Crystal, Functional, Remark, "Film material's bulk k-value (static, out-of-plane)", Bulk high-frequency dielectric constant of the film material along the film normal
Fm-3m SrF2(111) on Im-3m Mo(110), r²SCAN+rVV10, this method missed its lab check, 6.49, 2.18
orthorhombic ZrO2(210)/cubic Al(111), r²SCAN+rVV10, this method missed its lab check, 22.7, 5.02
"Pnma LaScO3(111) on I41/amd Mo2N(101), which rearranged", r²SCAN+rVV10, this method missed its lab check, 29.1, 4.67
monoclinic ScAl3N4(010)/cubic Ag(111), r²SCAN+rVV10, this method missed its lab check, 9.08, 4.82
cubic SrF2(111)/1L HfS2, r²SCAN+rVV10, this method missed its lab check, 6.49, 2.18
"C2/c Y2SiO5(20-1) on phosphorene, which rearranged", r²SCAN+rVV10, this method missed its lab check, 10.8, 3.33
Cmc21 Si2N2O(110) on Im-3m Mo(100), r²SCAN+rVV10, this method missed its lab check, 5.92, 3.20
cubic ZrO2(110) (distorted by relaxation)/cubic TiN(100), r²SCAN+rVV10, this method missed its lab check, 37.8, 5.33
TiO2(101) (P42/mnm)/cubic Ir(111), r²SCAN+rVV10, this method missed its lab check, 476, 7.46
orthorhombic ZrO2(100)/tetragonal MoO2(001), r²SCAN+rVV10, this method missed its lab check, 21.5, 4.96
"P31c Si3N4(10-10) on P42/mnm IrO2(100), which rearranged", r²SCAN+rVV10, this method missed its lab check, 7.84, 4.07
P41212 SiO2(101) on P-6m2 WN(0001), r²SCAN+rVV10, this method missed its lab check, 4.01, 2.25
orthorhombic ScAlN2(110)/cubic Mo(110), r²SCAN+rVV10, this method missed its lab check, 10.3, 5.37
hexagonal AlN(10-10)/cubic Fe(110), r²SCAN+rVV10, this method missed its lab check, 7.74, 4.19
"cubic HfO2(110) (distorted by relaxation)/cubic Pt(110), which rearranged", r²SCAN+rVV10, this method missed its lab check, 31.9, 4.93
Aea2 Si2CN4(100) on Fm-3m Al(111), r²SCAN+rVV10, this method missed its lab check, 5.17, 2.85
trigonal Mg(OH)2(0001)/1L WS2, r²SCAN+rVV10, this method missed its lab check, 4.10, 2.56
orthorhombic SrHfO3(010)/hexagonal WN(10-12), r²SCAN+rVV10, this method missed its lab check, 29.0, 4.09
"monoclinic HfZrO4(102)/hexagonal Ti(0001), which rearranged", r²SCAN+rVV10, this method missed its lab check, 21.1, 4.88
orthorhombic YAlO3(001)/W(110) (Im-3m), r²SCAN+rVV10, this method missed its lab check, 17.1, 3.94
P3121 GeO2(10-10) on I41/amd Mo2N(101), r²SCAN+rVV10, this method missed its lab check, 6.02, 2.99
P63mc BeO(11-20) on Fm-3m VN(100), r²SCAN+rVV10, this method missed its lab check, 6.71, 2.95
Fm-3m MgO(100) on Pm-3m RuAl(100), r²SCAN+rVV10, this method missed its lab check, 9.38, 3.01
rhombohedral Ga2O3(0001)/graphene, r²SCAN+rVV10, this method missed its lab check, 17.9, 3.95